## IrCuAl2 (Fm-3m), neutral Ir-on-Cu antisite, 32-atom cell
r²SCAN results
mean density of states in a window of roughly ±0.4 eV centred on EF: 0.310 states/eV per atom

## tetragonal Ba4Ca3Mg (P4/mmm, tetragonal), neutral H_i center, 32-atom cell, chemical potentials of the pure elements
GGA-PBEsol results
E_f: -0.77 eV

## rhombohedral Fe2CoNi2 (10-11) (R-3m, rhombohedral), 8.5 Å thick film
LDA (VWN) results
remark: doubtful: it includes the strain energy of another functional's geometry
E_surf: 2.79 J m-2

## Bi3InSe6 (P21/m), Br substituting for Se (site 2 of 6), 1 in 24
rVV10 results
remark: doubtful: it includes the strain energy of another functional's geometry
substitution energy E_sub: -0.85 eV